{"formula": "W(110) (clean surface)", "case": "reaction FC6H4NH2 → C6H5FN* + H* (by N-H scission), lateral cell area: 1.13 nm²", "xc": "r²SCAN+rVV10", "q_Bader of the reacting W atom at the transition state [e]": 0.28, "q_Bader of the reacting N atom at the transition state [e]": -1.19, "q_Bader of the reacting H atom at the transition state [e]": 0.02}